Computed values

| Compound | Symmetry | Theory | Average imaginary part of the interband relative permittivity (800–2500 nm) |
|---|---|---|---|
| UFe2Ge2 | No. 139 | r2SCAN | 31 |
| DyRu2Ge2 | No. 139 | r2SCAN | 21 |
| CrFePt2 | No. 119 | r2SCAN | 40 |
| ZrNi3P2 | No. 12 | r2SCAN | 33 |
| Co3IrSe8 | No. 12 | r²SCAN+rVV10 | 25 |
| La2RhTe | R-3m | r²SCAN+rVV10 | 6.8 |
| Zr2InS | No. 160 | r2SCAN | 30 |
| Y2Rh2Ir3B4 | No. 69 | r2SCAN | 23 |
| Nb5AlSn2 | No. 140 | r2SCAN | 41 |
| Zr5FePt2 | Pbam | r2SCAN | 39 |
| Pd5Au2Ga | No. 139 | r2SCAN | 59 |
| Ti2Pt3Cu4 | C2/m | r2SCAN | 27 |